Computed values

compound & system & method & remark & shift in adsorption energy vs. the clean surface (positive if weaker) [eV] \\
\hline
NO adsorbed on Ru(0001) precovered with 0.6 cymene per nm² & 1.59 nm² cell, cymene: p-cymene & rev-vdW-DF2 & this method missed its lab check on clean surfaces; the clean surface's cell may differ in width & -0.12 \\
HCOO adsorbed on (211)-oriented iridium after prior adsorption of 1.6 C₅H₅ groups per nm² & cell cross-section 1.82 nm^2 & RPBE//rev-vdW-DF2 & the same calculation in rev-vdW-DF2 missed its lab check on clean surfaces; the clean surface's cell may differ in width & 0.06 \\
adsorbed AlCl3 on the Al-terminated (001) surface of θ-CuAl2 with a 1-dimethylamino-2-propoxide (dmap) precoverage of 2.2 per nm² & 1.83 nm² cell, dmap: 1-dimethylamino-2-propoxide & optB88-vdW//rev-vdW-DF2 & the same calculation in rev-vdW-DF2 missed its lab check on clean surfaces; the surface itself rearranges; the layer rearranges into a higher form than its reference, and a lower one may exist; the clean surface's cell may differ in width & -0.26 \\
MoCp2Cl2 adsorbed on Mo(110) precovered with 9.1 O per nm² & 1.75 nm² cell & RPBE//rev-vdW-DF2 & the same calculation in rev-vdW-DF2 missed its lab check on clean surfaces; an adsorbed state may be short-lived; it may split as it lands; it binds differently on the clean surface & 0.43 \\
SiH2I2 adsorbed on Si-terminated IrSi(011) (axes b < a < c) precovered with 7.6 Si per nm² & 1.57 nm² cell & r2SCAN+rVV10//rev-vdW-DF2 & the same calculation in rev-vdW-DF2 missed its lab check on clean surfaces; an adsorbed state may be short-lived; it may split as it lands; it binds differently on the clean surface & 0.22 \\
WO$_{2}$Cl$_{2}$* on N(CH$_{3}$)$_{2}$-precovered Si-terminated t-WSi$_{2}$(112) (4.0 N(CH$_{3}$)$_{2}$ per nm²) & cell cross-section 1.24 nm^2 & rev-vdW-DF2 & this method missed its lab check on clean surfaces; the surface itself rearranges; the layer rearranges into a higher form than its reference, and a lower one may exist; it may split as it lands & 1.45 \\
AlH(CH3)2 adsorbed on Al-terminated γ-TiAl(110) precovered with 3.7 CH3CH(CH3)O per nm² & cell cross-section 1.37 nm^2 & rev-vdW-DF2 & this method missed its lab check on clean surfaces; an adsorbed state may be short-lived; the search may have missed a lower arrangement of the layer; it binds differently on the clean surface & 0.19 \\
atomic N adsorbed on Rh(111) precovered with 1.3 hfac per nm² & 1.57 nm² cell, hfac: hexafluoroacetylacetonate & rev-vdW-DF2 & this method missed its lab check on clean surfaces; the clean surface's cell may differ in width & 0.04 \\
Ni(tmeda)Cl2 adsorbed on Ni/Si-terminated NiSi(111) precovered with 3.9 I per nm² & 1.54 nm² cell, tmeda: tetramethylethylenediamine & RPBE//rev-vdW-DF2 & the same calculation in rev-vdW-DF2 missed its lab check on clean surfaces; it may split as it lands; may be bound too weakly, as this method favours another spin; it binds differently on the clean surface & 0.95 \\
SiH$_{2}$I$_{2}$ adsorbed on (100)-oriented, Co/Si-terminated CoSi after prior adsorption of 5.1 I atoms per nm² & cell cross-section 1.17 nm^2 & RPBE//rev-vdW-DF2 & the same calculation in rev-vdW-DF2 missed its lab check on clean surfaces; it may split as it lands; an adsorbate has partly split; an adsorbed state may be short-lived; the search may have missed a lower arrangement of the layer; it binds differently on the clean surface & 1.46 \\
TaI$_{5}$ adsorbate on the silicon-terminated (10$\bar{1}$2) face of TaSi$_{2}$ already covered by 11.8 additional silicon atoms per square nanometer & cell cross-section 1.53 nm^2 & r2SCAN+rVV10//rev-vdW-DF2 & the same calculation in rev-vdW-DF2 missed its lab check on clean surfaces; an adsorbed state may be short-lived; the clean surface was searched harder than the layer & 0.45 \\
Nb(CH$_{3}$)$_{3}$Cl$_{2}$ adsorbed on a silicon-terminated NbSi$_{2}$(10$\bar{1}$2) slab precovered with 7.8 chlorine atoms per nm² & cell cross-section 1.53 nm^2 & r2SCAN+rVV10//rev-vdW-DF2 & the same calculation in rev-vdW-DF2 missed its lab check on clean surfaces; the surface itself rearranges; an adsorbed state may be short-lived; the layer has a lower arrangement that the search missed; it binds differently on the clean surface & 1.16 \\
SiHCl3 adsorbed on Si-terminated tetragonal MoSi2(112) precovered with 3.6 (Cp) per nm² & 1.65 nm² cell & rev-vdW-DF2 & this method missed its lab check on clean surfaces; the search may have missed a lower arrangement of the layer; the clean surface's cell may differ in width & 0.05 \\
SiCl4 adsorbed on Si-terminated CoSi2(111) precovered with 1.3 iPr-amd per nm² & 1.49 nm² cell, iPr-amd: N,N'-diisopropylacetamidinate & rev-vdW-DF2 & this method missed its lab check on clean surfaces; the clean surface's cell may differ in width & -0.06 \\
Al(CH$_{3}$)$_{3}$ adsorbate on the aluminum-terminated (110) face of Al$_{3}$Ta already covered by 17.2 additional aluminum atoms per square nanometer & cell cross-section 1.4 nm^2 & optB88-vdW//rev-vdW-DF2 & the same calculation in rev-vdW-DF2 missed its lab check on clean surfaces; an adsorbed state may be short-lived; it binds differently on the clean surface & 0.33 \\
RuCp2 adsorbed on Al-terminated RuAl(100) precovered with 16.1 H per nm² & cell cross-section 1.61 nm^2 & r2SCAN+rVV10//rev-vdW-DF2 & the same calculation in rev-vdW-DF2 missed its lab check on clean surfaces; it binds differently on the clean surface & -1.06 \\
Ti(N(CH3)2) adsorbed on Al-terminated Al3Ti(110) precovered with 8.6 C per nm² & cell cross-section 1.4 nm^2 & r2SCAN+rVV10//rev-vdW-DF2 & the same calculation in rev-vdW-DF2 missed its lab check on clean surfaces; the surface itself rearranges; the layer rearranges into a lower form than its reference; the program warned about an electronic state; the layer has a lower arrangement that the search missed; may include a further rebuilding of the surface & -1.90 \\